trigonal Nb3Co2Cu [P-3m1], uniaxially strained by -1% along [11-20] by r2SCAN meta-GGA => lattice constant a 4.295 Å, lattice constant c 5.355 Å, density 8.996 g/cm³, mean distance to the nearest neighbour 2.544 Å, shortest distance from Cu to its first shell of neighbours 2.677 Å, longest distance from Cu to its first shell of neighbours 2.875 Å